First-principles data

all-amorphous HfO₂-on-Al₂O₃ stack, Al atom (bonded to 5 O at 1.80 to 2.00 Å; 2.6 Å from the defect's centre; 3.3 Å into the amorphous Al2O3 from the interface) at an O vacancy (charge +2; 3.1 Å into the amorphous Al2O3 from the interface) in a stack / r2SCAN ΔSCF on HSE06 geometries (remark: atoms' shifts narrowly missed their lab check; one small model of the interface; atoms move off their sites; the defect has rebonded away from its first site; the frozen core made Al's shifts 12% off in test molecules) / E_B − ⟨E_B⟩ for Al 2p (average taken inside the amorphous Al₂O₃ without the defect) 1.16 eV
Si₃N₄/Al₀.₂₅Ga₀.₇₅N stack with interfaces on the polar Al₀.₂₅Ga₀.₇₅N faces, Al atom (bonded to 4 N at 1.89 to 1.91 Å; 3.3 Å from the defect's centre; 3.3 Å into the Al0.25Ga0.75N from the interface at the metal face (0001) of Al0.25Ga0.75N) at interstitial H (charge +1; 1.4 Å into the Al0.25Ga0.75N from the interface at the metal face (0001) of Al0.25Ga0.75N) in a stack / PBEsol ΔSCF on HSE06 geometries (remark: atoms' shifts narrowly missed their lab check; one small model of the interface; the frozen core made Al's shifts 12% off in test molecules) / Al 2p core-level shift relative to the mean binding energy inside defect-free Al₀.₂₅Ga₀.₇₅N 0.33 eV / Al 2p core-level shift in the initial-state approximation, relative to the average for atoms inside the Al₀.₂₅Ga₀.₇₅N in the absence of the defect 0.35 eV / screening contribution to the Al 2p core-level shift, referenced to the average inside the Al₀.₂₅Ga₀.₇₅N without the defect -0.02 eV
Al₂O₃/4H-SiC(0001), Al atom (bonded to 5 O at 1.86 to 2.02 Å; 2.9 Å from the defect's centre; 4.3 Å into the amorphous Al2O3 from the interface at the C face (000-1) of 4H-SiC) at an O vacancy (charge +2; 5.3 Å into the amorphous Al2O3 from the interface at the C face (000-1) of 4H-SiC) in a stack / r2SCAN ΔSCF on HSE06 geometries (remark: atoms' shifts narrowly missed their lab check; one small model of the interface; includes a wider rearrangement of the stack; the frozen core made Al's shifts 12% off in test molecules) / E_B − ⟨E_B⟩ for Al 2p (average taken inside the amorphous Al₂O₃ without the defect) 1.96 eV
amorphous Al2O3 on amorphous In3GaZn2O8, Al atom (bonded to 4 O at 1.78 to 1.89 Å; 1.9 Å from the defect's centre; 2.9 Å into the amorphous Al2O3 from the interface) at an O vacancy (charge 0; 3.3 Å into the amorphous Al2O3 from the interface) in a stack / HSE06 ΔSCF (remark: atoms' shifts narrowly missed their lab check; one small model of the interface; the frozen core made Al's shifts 12% off in test molecules) / E_B − ⟨E_B⟩ for Al 2p (average taken inside the amorphous Al₂O₃ without the defect) -0.55 eV